Simulation summary

We ran rev-vdW-DF2 on TiBr₂* + H* → TiBr* + HBr* on Si-terminated C54-TiSi₂(111) and found that its Ti-Br bond length in the transition state (breaking bond) is 3.97 Å, its Br–H distance in the transition state, forming bond is 1.47 Å, its absolute value of the transition-state imaginary frequency, frozen slab is 17 cm⁻¹, its Q_ads^TS (Bader, net) is 0.62 e and its ZPE correction to Ea,fwd is -0.02 eV.

We ran rev-vdW-DF2 on the elementary step TiBr₄* + AlI₂* → AlBrI₂* + TiBr₃* on the Al-terminated (110) surface of γ-TiAl (remark: further bonds break past the saddle) and found that its Ti-Br bond length in the transition state (breaking bond) is 3.59 Å, its Br–Al distance in the transition state, forming bond is 2.44 Å, its absolute value of the transition-state imaginary frequency, frozen slab is 11 cm⁻¹, its Q_ads^TS (Bader, net) is -2.11 e and its ZPE correction to Ea,fwd is -0.01 eV.